{"formula": "reaction MoO(Cp)* → Mo(Cp)* + O* on Mo(110)", "xc": "harmonic transition-state theory on r2SCAN+rVV10//rev-vdW-DF2", "remark": "the same calculation in rev-vdW-DF2 missed its lab check on barriers; the barrier may be too low, as DFT didn't follow the whole path", "log10 k_fwd (s⁻¹) at 200 °C": 6.8, "log10 k_fwd (s⁻¹) at 300 °C": 7.8, "log10 k_fwd (s⁻¹) at 400 °C": 8.5, "log10(k_rev/s⁻¹) at 300 °C, per site at unit coverages": 6.9}
{"formula": "fluorite CaF2", "case": "O_F center, lowest-energy configuration for each charge state", "xc": "hybrid DFT (HSE06)", "remark": "not checked against measurements", "relaxation volume in charge state 0 [Å3]": 2.3}
{"formula": "monoclinic HfO2", "sg": "P2_1/c", "case": "H_i-H_i pair, charge state +1, total spin 1/2, approximate point group C1", "xc": "hybrid DFT (HSE06)", "remark": "this charge is never the stable one", "total net spin on hydrogen atoms [electrons]": 0.01, "total net spin on hafnium atoms [electrons]": 0.64, "total net spin on oxygen atoms [electrons]": 0.35}
{"formula": "missing O atom with S added, near the boundary of amorphous Al2O3 on amorphous InGaZnO4", "case": "within non-crystalline Al2O3, 2.0 Å from interface no. 1", "xc": "hybrid DFT (HSE06)", "remark": "one site in one model", "net spin polarization N↑ − N↓ in charge state 0 [μB]": 0.00, "shortest bond length of the S atom, to Al, charge state 0 [Å]": 2.193, "IAO-based partial atomic charge on S at total charge 0 [e]": -0.38}
{"formula": "p(2×2) asymmetric-dimer reconstruction of clean Ge(100)", "case": "Hf atom (in C9H24HfN3; bonded to 3 N, and to 2 Ge of the surface) of the adsorbed product of the step Hf(NEtMe)4 → Hf(NEtMe)3* + NEtMe*, areal coverage of 0.78 per square nanometer", "xc": "HSE06 ΔSCF on r2SCAN+rVV10 geometries", "remark": "its lab check passed, but had no case like this; its calibration, in a metal, may not carry over; the product may have lower forms; less sure, as electrons probably drifted into a level that the hole pulls down; less sure for a transition metal in a compound", "BE(Hf 4f7/2) relative to E_vac of the surface prior to adsorption (single-line experimental calibration) [eV]": 20.70}
{"formula": "OH-terminated amorphous Al2O3 (7.2 OH nm⁻²)", "case": "reaction nPrCOOH → C4H7O2* + H* (nPrCOOH = butanoic acid), 10 Pa gas pressure, 1.11 nm² cell", "xc": "transition-state theory on HSE06-D3(BJ)//r2SCAN+rVV10", "remark": "r2SCAN+rVV10 missed its lab check on sticking probabilities; one patch of a glass that a learned potential made; other bonds change too; the product can fall back, so it assumes a further step that takes 1 s; the slab has a lower form", "log10 of the site-normalised net rate (s⁻¹) at 150 °C, parallel reactions not considered": 1.6, "log10 of the site-normalised net rate (s⁻¹) at 250 °C, parallel reactions not considered": 0.6, "log10 of the site-normalised net rate (s⁻¹) at 350 °C, parallel reactions not considered": -1.7, "log10 of the site-normalised net rate (s⁻¹) at 450 °C, parallel reactions not considered": -3.5}
{"formula": "Si", "case": "B_Si-N_Si pair, charge -1, spin 1/2, about C3v symmetry, nucleus: N with 3 Si at 1.83 to 1.84 Å, part of the defect, 3.48 Å from the atom with the most spin", "xc": "r2SCAN on HSE06 geometries", "remark": "sensitive to the k-mesh", "¹⁴N nuclear quadrupole coupling constant [MHz]": -3.22, "net spin within the atom's Voronoi cell [electrons]": 0.029}
{"formula": "Ru (0001), bare", "case": "tricarbonyl(trimethylenemethane)ruthenium adsorbed on a full inhibitor layer of benzenethiol (bound by PhSH → C6H5* + S* + ½ H2; 1.9 per nm²), less one molecule per cell,, 10 Pa gas pressure, 1.57 nm² cell", "xc": "transition-state theory on optB88-vdW//r2SCAN+rVV10", "remark": "not checked against measurements; with estimated vibrations", "log10(equilibrium coverage) of the molecularly adsorbed species at 250 °C, as a fraction of sites and with reactions neglected": 0.0}
{"formula": "Ge in place of one N atom 0.8 Å below the N-terminated ε-TaN(10-11) surface", "case": "relaxed Ge position: off-site", "xc": "RPBE on rescaled rev-vdW-DF2 geometries", "remark": "the same calculation in rev-vdW-DF2 missed its lab check on pure metals", "substitution energy (Ge taken from solid Ge, N returned to gaseous NH3 minus 3/2 H2) [eV]": 1.05, "seg. energy (ref. like site at depth 4.8 Å, negative favors this site) [eV]": -4.71}
{"formula": "elementary step SiI2N(C(CH3)(NCH3))(CH3)* → SiIN(C(CH3)(NCH3))(CH3)* + I* on CoSi(100) with mixed Co/Si termination", "xc": "optB88-vdW//rev-vdW-DF2", "remark": "not checked against measurements; an adsorbate has partly split; close to its periodic image, so may depend on the cell's size", "reaction energy for separately adsorbed reactants and products [eV]": -0.34}
{"formula": "OH-terminated amorphous SiO2 (4.1 OH nm⁻²)", "case": "ethanol adsorbed, 1.45 nm² supercell", "xc": "r2SCAN+rVV10", "remark": "one patch of a glass that a learned potential made; the slab has a lower form", "change in surface dipole moment per simulation cell upon adsorption (positive when its positive end faces outward) [e Å]": 0.08, "adsorption-energy ZPE correction [eV]": 0.07, "adsorption entropy ΔS_ads at 250 °C and 1 bar, harmonic approximation [J/(mol K)]": -166}
{"formula": "cubic In2O3", "case": "Ca_In center, substitutional on Wyckoff letter d (multiplicity 24), surrounded by 6 oxygen atoms averaging 2.19 Å away", "xc": "DFT (r2SCAN)", "remark": "this charge state isn't settled", "Q_Bader(Ca), q = +1 [e]": 1.55}